CCCHCHCHCO* → CCHCHCHCC* + O* on Cu(111) by rev-vdW-DF2 => C-O distance in the transition state (breaking bond) 1.99 Å, magnitude of the transition state's imaginary frequency (rigid slab) 342 cm-1, net Bader charge on the adsorbate in the transition state -1.59 e, zero-point correction to the forward barrier -0.05 eV
HCOO* → HCO* + O* on Ru(10-15) by rev-vdW-DF2 (remark: a much lower path may exist) => C-O distance in the transition state (breaking bond) 1.72 Å, magnitude of the transition state's imaginary frequency (rigid slab) 353 cm-1, net Bader charge on the adsorbate in the transition state -1.11 e, zero-point correction to the forward barrier -0.08 eV
CH2CO* → CH2C* + O* on Mo(111) by rev-vdW-DF2 => C-O distance in the transition state (breaking bond) 1.71 Å, magnitude of the transition state's imaginary frequency (rigid slab) 419 cm-1, net Bader charge on the adsorbate in the transition state -1.61 e, zero-point correction to the forward barrier -0.08 eV
CF3C(O)2CC(CF3)O* → CF3C(O)CC(CF3)O* + O* on Rh(211) by rev-vdW-DF2 => C-O distance in the transition state (breaking bond) 1.86 Å, magnitude of the transition state's imaginary frequency (rigid slab) 322 cm-1, net Bader charge on the adsorbate in the transition state -1.64 e, zero-point correction to the forward barrier -0.05 eV